First-principles data

r2SCAN gives VCr$_3$Si (#160) (temperature: 300) a relative weight of four-phonon processes in the scattering of heat-conducting phonons at 300 K (r2SCAN Boltzmann transport) of 5.0 % and a phonon mean free path at 50% cumulative lattice thermal conductivity at 300 K (BTE, r2SCAN) of 73.5 nm.
r²SCAN+rVV10 gives Tl$_2$MnTeO$_6$ (#163) (temperature: 300) a relative weight of four-phonon processes in the scattering of heat-conducting phonons at 300 K (r2SCAN Boltzmann transport) of 7.4 % and a phonon mean free path at 50% cumulative lattice thermal conductivity at 300 K (BTE, r2SCAN) of 8.3 nm.
r2SCAN predicts that Cu$_3$GeO$_4$ (#12) (temperature: 300) has a relative weight of four-phonon processes in the scattering of heat-conducting phonons at 300 K (r2SCAN Boltzmann transport) of 10.0 % and a phonon mean free path at 50% cumulative lattice thermal conductivity at 300 K (BTE, r2SCAN) of 110.0 nm.
r²SCAN+rVV10 predicts that CrSiS3 (C2/m) (temperature: 300) has a relative weight of four-phonon processes in the scattering of heat-conducting phonons at 300 K (r2SCAN Boltzmann transport) of 4.0 % and a phonon mean free path at 50% cumulative lattice thermal conductivity at 300 K (BTE, r2SCAN) of 127.6 nm.
r2SCAN gives BaNi$_3$O$_6$ (#12) (temperature: 300) a relative weight of four-phonon processes in the scattering of heat-conducting phonons at 300 K (r2SCAN Boltzmann transport) of 7.0 % and a phonon mean free path at 50% cumulative lattice thermal conductivity at 300 K (BTE, r2SCAN) of 24.6 nm.
r2SCAN predicts that Zn4CoS5 (I-4) (temperature: 300) has a relative weight of four-phonon processes in the scattering of heat-conducting phonons at 300 K (r2SCAN Boltzmann transport) of 20.0 % and a phonon mean free path at 50% cumulative lattice thermal conductivity at 300 K (BTE, r2SCAN) of 388.6 nm.
r2SCAN gives LiVS$_2$ (#160) (temperature: 300) a relative weight of four-phonon processes in the scattering of heat-conducting phonons at 300 K (r2SCAN Boltzmann transport) of 12.0 % and a phonon mean free path at 50% cumulative lattice thermal conductivity at 300 K (BTE, r2SCAN) of 19.9 nm.
r2SCAN predicts that Sc$_2$O$_2$Te (#164) (temperature: 300) has a relative weight of four-phonon processes in the scattering of heat-conducting phonons at 300 K (r2SCAN Boltzmann transport) of 5.0 %, a phonon mean free path at 50% cumulative lattice thermal conductivity at 300 K (BTE, r2SCAN) of 31.3 nm and a r2SCAN isotope effect P = (κ$_{pure}$ − κ$_{nat}$)/κ$_{nat}$ on the lattice thermal conductivity at 300 K of 1.7 %.
r2SCAN predicts that ScCuZnP$_2$ (#156) (temperature: 300) has a relative weight of four-phonon processes in the scattering of heat-conducting phonons at 300 K (r2SCAN Boltzmann transport) of 15.6 % and a phonon mean free path at 50% cumulative lattice thermal conductivity at 300 K (BTE, r2SCAN) of 32.5 nm.
r2SCAN predicts that GaAl$_4$N$_5$ (#160) (temperature: 300, grain: 20) has a relative weight of four-phonon processes in the scattering of heat-conducting phonons at 300 K (r2SCAN Boltzmann transport) of 1.9 % and a phonon mean free path at 50% cumulative lattice thermal conductivity at 300 K (BTE, r2SCAN) of 138.2 nm.
r2SCAN gives La$_3$Ga$_5$O$_{12}$ (#230) (temperature: 300) a relative weight of four-phonon processes in the scattering of heat-conducting phonons at 300 K (r2SCAN Boltzmann transport) of 3.1 %.
r2SCAN predicts that RbGaSi₇P₂ (P2₁/m) (temperature: 300) has a relative weight of four-phonon processes in the scattering of heat-conducting phonons at 300 K (r2SCAN Boltzmann transport) of 7.6 % and a phonon mean free path at 50% cumulative lattice thermal conductivity at 300 K (BTE, r2SCAN) of 27.3 nm.
r²SCAN+rVV10 gives TcF4 (I4/mmm) (temperature: 300) a relative weight of four-phonon processes in the scattering of heat-conducting phonons at 300 K (r2SCAN Boltzmann transport) of 14.0 % and a phonon mean free path at 50% cumulative lattice thermal conductivity at 300 K (BTE, r2SCAN) of 12.3 nm.
r2SCAN gives SrMn4Be10As10 (C2/m) (temperature: 300) a relative weight of four-phonon processes in the scattering of heat-conducting phonons at 300 K (r2SCAN Boltzmann transport) of 16.7 % and a phonon mean free path at 50% cumulative lattice thermal conductivity at 300 K (BTE, r2SCAN) of 17.5 nm.
r²SCAN+rVV10 gives Ba$_9$Cd$_4$Sb$_8$Te (#55) (temperature: 300) a relative weight of four-phonon processes in the scattering of heat-conducting phonons at 300 K (r2SCAN Boltzmann transport) of 21.0 % and a phonon mean free path at 50% cumulative lattice thermal conductivity at 300 K (BTE, r2SCAN) of 6.5 nm.
r2SCAN predicts that Gd$_2$Si$_2$O$_7$ (#12) (temperature: 300) has a relative weight of four-phonon processes in the scattering of heat-conducting phonons at 300 K (r2SCAN Boltzmann transport) of 15.4 % and a phonon mean free path at 50% cumulative lattice thermal conductivity at 300 K (BTE, r2SCAN) of 34.5 nm.
r2SCAN predicts that LiVSe2 (P63/mmc) (temperature: 300) has a relative weight of four-phonon processes in the scattering of heat-conducting phonons at 300 K (r2SCAN Boltzmann transport) of 8.5 % and a phonon mean free path at 50% cumulative lattice thermal conductivity at 300 K (BTE, r2SCAN) of 22.4 nm.
r2SCAN predicts that Zr6Ta2O17 (Ima2) (temperature: 300) has a relative weight of four-phonon processes in the scattering of heat-conducting phonons at 300 K (r2SCAN Boltzmann transport) of 4.9 % and a phonon mean free path at 50% cumulative lattice thermal conductivity at 300 K (BTE, r2SCAN) of 13.5 nm.
r2SCAN predicts that Be$_3$CoS$_4$ (#121) (temperature: 300) has a relative weight of four-phonon processes in the scattering of heat-conducting phonons at 300 K (r2SCAN Boltzmann transport) of 4.7 % and a phonon mean free path at 50% cumulative lattice thermal conductivity at 300 K (BTE, r2SCAN) of 207.2 nm.
r²SCAN+rVV10 gives TlBa$_6$Ag$_3$Te$_{14}$ (#193) (temperature: 300) a relative weight of four-phonon processes in the scattering of heat-conducting phonons at 300 K (r2SCAN Boltzmann transport) of 13.5 % and a phonon mean free path at 50% cumulative lattice thermal conductivity at 300 K (BTE, r2SCAN) of 19.2 nm.
r2SCAN predicts that KTP-type TlTiO(AsO$_4$) (temperature: 300) has a relative weight of four-phonon processes in the scattering of heat-conducting phonons at 300 K (r2SCAN Boltzmann transport) of 12.8 % and a phonon mean free path at 50% cumulative lattice thermal conductivity at 300 K (BTE, r2SCAN) of 1.2 nm.
r2SCAN gives CaOs$_2$O$_6$ (#136) (temperature: 300, grain: 50) a relative weight of four-phonon processes in the scattering of heat-conducting phonons at 300 K (r2SCAN Boltzmann transport) of 2.8 %, a phonon mean free path at 50% cumulative lattice thermal conductivity at 300 K (BTE, r2SCAN) of 69.8 nm and a fraction of bulk lattice thermal conductivity retained at a grain size of 50 nm at 300 K (r2SCAN) of 44 %.